Computed values

Calculations on the Br2/RuAl(110) adsorption system with a bare substrate (coverage 1.00 per nm², reacted: split into 2 × Br (on Ru), 1 Br-Br bond opened) with RPBE yield a shortest adsorbate–surface Br–Ru distance of 2.59 Å.
With r2SCAN+rVV10, we obtain for the reaction RuO4 → RuO3* + O* at a full inhibitor layer of N,N-dimethylaniline (bound by PhNMe2 → C8H10N* + ½ H2; 2.2 per nm²) on TiN(100) (clean surface) (1.78 nm² supercell) (remark: not checked against measurements; its electronic state is in doubt) an energy of the adsorbed products relative to the separated reactants of -5.97 eV.
Calculations on the C_O–S_O complex in monoclinic hafnium oxide (P2_1/c) (charge +1, at a 3-fold site of O, C1 symmetry, local vibrational mode: the only one, shared by the defect's C and S) with r2SCAN (remark: its lab check passed, but had no case like this; may lie within the host's longitudinal optical band) yield a harmonic vibrational wavenumber of 848 cm^-1 and a harmonic wavenumber ω for the ³⁴S-labeled defect (³⁴S replacing its own ³²S) of 844 cm^-1.
With r2SCAN with HSE06 band edges, we obtain for interstitial Ru in CuAu-ordered GaAlAs2 (P-4m2) (an ordered alloy, in the growth that favours it most, with chemical potentials relative to the elements of -0.6 eV for Ru) (remark: a lower state may be missing; not checked against measurements) an E_f(q = +2, EF = E_VBM) of 1.89 eV, an E_f(q = +1, EF = E_VBM) of 2.34 eV, an E_f(q = 0, EF = E_VBM) of 3.12 eV, an E_f(q = -1, EF = E_VBM) of 5.19 eV, an E_f(q = -2, EF = E_VBM) of 6.81 eV and a defect formation energy E^f for a mid-gap Fermi level of 3.12 eV.
With B3LYP-D4/C-PCM with no outer waters, we obtain for aqueous-phase [Bi(H2O)8]3+ (singlet, square-antiprismatic coordination) an internuclear distance between the most positively charged H and the O bonded to it of 0.972 Å, a ZPVE of 506.8 kJ/mol, a harmonic vibrational frequency for symmetric stretching of the bonds to bismuth of 307 cm^-1 and a coordination number of the Bi center of 8.
With r2SCAN-D4//ωB97X-D3(BJ), we obtain for the gas-phase dissociation CuCl(CNMe) → CuCl + CNMe (CNMe: methyl isocyanide) (remark: not checked against measurements) a BDE(0 K) of 2.67 eV.
Calculations on the gas-phase reaction SiF2(CH3)2 → SiF2CH3 + CH3 with a collision-limit estimate on ωB97M(2)//PBE0-D3(BJ) with Lindemann falloff (remark: not checked against measurements) yield a log10 of the upper limit to the rate constant in s⁻¹ at 300 °C in 100 Pa of N2 of -19.0.
With transition-state theory on HSE06//r2SCAN+rVV10 with r2SCAN+rVV10's prefactor, we obtain for a single Cu atom adsorbed on clean AlN(10-10) (remark: the same calculation in r2SCAN+rVV10 missed its lab check on barriers) a jump rate per path in the next-easiest direction after the easiest at 25 °C of 5.5e-08 s⁻¹, a jump rate per path in the next-easiest direction after the easiest at 100 °C of 0.00061 s⁻¹, a jump rate per path in the next-easiest direction after the easiest at 250 °C of 25 s⁻¹ and a jump rate per path in the next-easiest direction after the easiest at 400 °C of 8900 s⁻¹.
With r2SCAN+rVV10, we obtain for the reaction Ge (second layer) + Si (top layer) → Ge (top layer) + Si (second layer) (direct exchange between the top two layers; the two bonded atoms swap places directly, with no adatom or vacancy to help) on clean Si(001)-2x1 with its in-plane lattice constant changed by +3.0% (2.51 nm² surface cell) (remark: a bare dimer is flat rather than buckled in some state; on this stretched face a flat dimer may be lower; other bonds change too) a ΔE_ZPE of the reaction of 0.00 eV.
With transition-state theory on HSE06-D3(BJ)//r2SCAN+rVV10 with a ωB97M-V cluster correction, we obtain for the reaction PH3(g) → PH2* + H* (dissociative adsorption) at two bonded surface atoms (bare Si and bare Si) on otherwise H-saturated Si(110) (1.25 nm² surface cell) (remark: r2SCAN+rVV10 missed its lab check on barriers) a decadic logarithm of the rate per available site in 1/s, from the gas phase over the barrier, at 1 Torr and 400 °C of 3.3, a decadic logarithm of the rate per available site in 1/s, from the gas phase over the barrier, at 1 Torr and 600 °C of 3.1, a decadic logarithm of the rate per available site in 1/s, from the gas phase over the barrier, at 1 Torr and 800 °C of 3.0, a decadic logarithm of the rate per available site in 1/s, from the gas phase over the barrier, at 1 Torr and 1000 °C of 3.0, a log k (base 10, s⁻¹) referenced to the adsorbed state, T = 400 °C of 6.8 and a log k (base 10, s⁻¹) referenced to the adsorbed state, T = 600 °C of 8.2.
Calculations on a Zn atom (bonded to 4 O; 3.07 Å from the defect) at an O vacancy holding two H (charge 0; as two H on metals; the missing O was bonded to 2 In and 2 Zn; nearest metals Zn at 2.1 Å, Zn at 2.2 Å, In at 2.2 Å, In at 2.5 Å and Zn at 3.5 Å) in amorphous In-Ga-Zn oxide (In:Ga:Zn = 1:1:2) with r2SCAN (remark: such values missed their lab check; a learned potential made the glass) yield a nuclear quadrupole coupling constant C_Q of ⁶⁷Zn of 26.3 MHz and an asymmetry parameter η of the electric field gradient tensor of 0.72.
With r2SCAN with semicore states, we obtain for a Zn atom (bonded to 3 O at 1.85 to 1.95 Å) in low-density a-InGaZnO4 (ρ = 5.53 g/cm³) (defect-free, melt-quenched sample 2) (remark: such values missed their lab check; a learned potential made the glass) a nuclear quadrupole coupling constant C_Q of ⁶⁷Zn of 48.6 MHz.
With r2SCAN, we obtain for an Al_Si center in low quartz (silica) (charge -1, C2 symmetry, atom: the defect's Al, with 4 O as neighbours) an Einstein wavenumber ν̃_E in the stiffest direction with the remaining atoms held fixed of 581 cm^-1, a middle principal Einstein frequency of the atom with the rest of the lattice held fixed of 559 cm^-1 and a lowest principal Einstein frequency of the atom with the rest of the lattice held fixed of 546 cm^-1.
Calculations on SiH2I2 adsorbed on hydroxylated anatase TiO2(001) with 4.7 × 10¹⁴ terminal OH per cm² (coverage 0.78 per nm², reacted: split into SiH2I (on O) and I (on Ti), 1 I-Si bond opened) with rev-vdW-DF2//r2SCAN+rVV10 (remark: not checked against measurements; the real surface's reconstruction is left out; other products may be lower) yield a reactive adsorption energy E_ads vs. gas-phase adsorbate (more negative = stronger binding) of -1.00 eV.
Calculations on the aqueous species SnCl3(H2O)3⁺ (distorted octahedral, S = 0) with ωB97M-V/SMD//B3LYP-D4 with no outer waters yield an IAO partial charge of Sn of 1.58 e, an average intrinsic atomic orbital (IAO) charge per Cl ligand of -0.42 e, an average IAO charge per water ligand of 0.23 e and a q_IAO(most positive H) of 0.459 e.
Calculations on B on Zr's site in HfZrO4 (P-1) (an ordered alloy) with HSE06 (remark: not checked against measurements) yield a q_max (stable charge states) of 3 e and a lowest thermodynamically stable charge state of -1 e.
Calculations on hexagonal ruthenium (P6_3/mmc) (relaxed [2-1-10] tensile loading at a fixed hydrostatic pressure of 8 GPa, with the pressurized crystal as the stress and strain reference) with r2SCAN yield a shortest Ru–Ru bond length at peak stress among bonds present in the unstrained crystal of 2.58 Å and a max. Ru-Ru interatomic distance at max. stress (zero-strain neighbor list) of 3.02 Å.
With r2SCAN + Boltzmann transport with a constant mean free path, we obtain for hexagonal WNiP2 (P6_3/mmc) (at the r2SCAN equilibrium geometry) (remark: not checked against measurements) a transverse ordinary magnetoresistance Δρ/ρ0 (three-axis mean, B × mean free path = 100 T·nm) of 1.2 %, a transverse ordinary magnetoresistance Δρ/ρ0 (three-axis mean, B × mean free path = 1000 T·nm) of 60 %, a relative resistivity change from orbital motion in a longitudinal magnetic field, averaged over three axes at Bℓ = 100 T nm of 0.56 % and a relative resistivity change from orbital motion in a longitudinal magnetic field, averaged over three axes at Bℓ = 1000 T nm of 14 %.
With PBEsol, we obtain for wurtzite GaN alloyed with In at 33.3% of the cation sites (film orientation (0001), -3% biaxial strain, single quasi-random Ga32In16N48 supercell, mono-domain) (remark: not checked against measurements) a piezoelectric coefficient e33 of 0.56 C m⁻², a piezoelectric coefficient e31 of -0.77 C m⁻², a piezoelectric coefficient e15 of -0.50 C m⁻² and an e31,f piezoelectric coefficient of a substrate-clamped film of -0.93 C m⁻².
Calculations on the decomposition of surface-bound CHCHCHCHCC to surface-bound CHCCHCHCC and hydrogen adatom on Mo(110) with RPBE//rev-vdW-DF2 (remark: not checked against measurements) yield a reaction energy relative to isolated adsorbed species, without coadsorbate interactions of -1.00 eV.
With a mean-field microkinetic model on r2SCAN+rVV10//rev-vdW-DF2 (worse than guessing on published processes), we obtain for thermal ALD of Mo3Si on Si-terminated Mo3Si(110) from MoO2Cl2, then SiHCl3, then H2 (doses: 10 Pa for 2 s then 100 Pa for 10 s then 100 Pa for 10 s, with 5 s purges) (remark: this model missed its lab check; some by-products' volatility is assumed; saturation is unsure, as dense layers rebuild the surface; self-limited growth, off the film's composition, with solid SiO2 favoured) a net per-cycle Mo growth at 300 °C of 0.24 atoms/nm² and a net per-cycle Si growth at 300 °C of 0.48 atoms/nm².
With scalar-relativistic Hartree-Fock, we obtain for a two-atom system of uncharged Kr and I in free space (most stable electronic state found within the spin-unrestricted approach) (remark: unlike r2SCAN's) a 2M_S at R = 0.35 Å of 3.
With transition-state theory on HSE06-D3(BJ)//r2SCAN+rVV10, we obtain for the reaction N-H* + Ru(EtCp)2 → N-Ru(EtCp)* + EtCpH (Ru(EtCp)2 = bis(ethylcyclopentadienyl)ruthenium) at a full inhibitor layer of dichlorodimethylsilane (bound by SiMe2Cl2 + H* → SiC2H6Cl* + HCl; 2.6 per nm²), less one molecule per cell, on amorphous Si3N4 with 4.3 NH2 and 4.3 NH per nm² (1.16 nm² cell, gas at 10 Pa) (remark: not checked against measurements; its edge-sharing tetrahedra may be unusually reactive; one patch of a glass that a learned potential made; the slab has a lower form; with estimated vibrations) an Arrhenius activation energy Ea with the adsorbed state as initial state, T = 250 °C of 2.89 eV, a lg(k/s⁻¹) for the reaction starting from the adsorbed state, 250 °C of -14.9, a log10 of the reverse rate constant in s⁻¹ at 250 °C of 4.3, an Arrhenius desorption energy E_des of the gaseous product, T = 250 °C of 0.81 eV, a log10(k_des/s⁻¹) of the gaseous product at 250 °C of 10.5 and a lg of the reactive collision probability at the surface at 250 °C of -24.5.
Calculations on the gas-phase dissociative ionization e⁻ + Hdmap → (CH3)2NCH2CHCH3 + OH⁺ + 2 e⁻ (parent molecule: 1-dimethylamino-2-propanol) with PBE0-D3(BJ)//ωB97X-D3(BJ) yield a thermochemical reaction threshold ΔE(0 K) of 16.92 eV.
Calculations on a Mn_Al center in aluminum antimonide (growth conditions chosen to minimise the dopant's formation energy, chemical potentials of -0.43 eV (Mn) and -0.3 eV (Al) referenced to the elements) with r2SCAN+rVV10 with HSE06 band edges (remark: the defect may not keep this charge in a larger cell; not checked against measurements) yield an E_f(q = -2, EF = E_VBM) of 3.90 eV.
Calculations on the gas-phase ligand exchange Ir(acac)(CO)2 + Al(CH3)2Cl → IrCl(CO)2 + Al(acac)(CH3)2 (acac: acetylacetonate) with ωB97X-D3(BJ) yield a r(Ir–Cl) for the bond formed in the first product of 2.23 Å, an Ir–Cl Mayer bond order in the first product (new bond) of 0.98, a q_Hirshfeld(Ir) in product 1 of 0.11 e, a length of the new aluminum–oxygen bond in the second reaction product of 1.85 Å, a Mayer bond order of the new Al-O bond in the second product of 1.34 and a Hirshfeld (stockholder) charge on the second product's Al atom of 0.50 e.
Calculations on a two-atom system of uncharged Sc and Pb in free space (head-on approach along the lowest potential curve found, at the stated c.m. energy) with scalar-relativistic r2SCAN (remark: not checked against measurements; lacks spin-orbit coupling, which matters here) yield a distance of closest approach at 1 eV of 2.106 Å, a distance of closest approach at 3 eV of 1.965 Å, a distance of closest approach at 10 eV of 1.737 Å, a distance of closest approach at 30 eV of 1.478 Å and a distance of closest approach at 100 eV of 1.165 Å.
With r2SCAN+rVV10//rev-vdW-DF2, we obtain for the reaction Al(Me-amd)(CH3)2* → Al(Me-amd)(CH3)* + CH3* on Rh(111) (Me-amd: N,N'-dimethylacetamidinate) (remark: the same calculation in rev-vdW-DF2 missed its lab check; the slab's lower magnetic state isn't used) an activation energy from the adsorbed reactant of 0.30 eV and an Ea,app (from the gas-phase reactant) of -2.72 eV.
With HSE06 on r2SCAN+rVV10 geometries, we obtain for a freestanding (111)-oriented film of cubic ZrO2 (P-43m, 3 cation layers thick) (clean surface, symmetry-constrained) (remark: not checked against measurements; keeps its phase only while its symmetry is held; the k-mesh can miss a band edge) an ionization energy of the surface with the higher vacuum level of 7.75 eV, a depth of the valence band maximum below the lower of the two surface vacuum levels of 7.70 eV, an electron affinity of the surface with the higher vacuum level of 2.41 eV, a depth of the conduction band minimum below the lower of the two surface vacuum levels of 2.36 eV and a theoretical band gap Eg (counting any surface states) of 5.34 eV.
Calculations on MoO2Cl2 adsorbed on bare tetragonal W2N(001), of the β-Mo2N type (at a gas pressure of 10 Pa, in a 1.46 nm² simulation cell) with transition-state theory on rev-vdW-DF2//r2SCAN+rVV10 (remark: not checked against measurements; its electronic state is in doubt; the slab has a lower form) yield a log₁₀ of the equilibrium fractional surface coverage of the undissociated molecule at 250 °C, reactions excluded of 0.0.
With DD-RSH-CAM, we obtain for K on W's site in 2H-WS2 (P63/mmc) (remark: a charge may not be stable; a lower state may be missing) a lowest thermodynamically stable charge state of -3 e.
Calculations on a Co_C center in cubic carbon (Fd-3m) (net charge +1 per defect, number density 1 x 10^20/cm^3, scattering by free charge carriers excluded) with r2SCAN + T-matrix and Boltzmann transport (remark: this method missed its lab check on dopants that give free carriers) yield an average rate of phonon scattering by defects at 4 THz of 1.3 ns⁻¹, an average rate of phonon scattering by defects at 6 THz of 18 ns⁻¹, an average rate of phonon scattering by defects at 8 THz of 670 ns⁻¹, an average rate of phonon scattering by defects at 12 THz of 62 ns⁻¹, an average rate of phonon scattering by defects at 16 THz of 87 ns⁻¹ and an average rate of phonon scattering by defects at 24 THz of 100 ns⁻¹.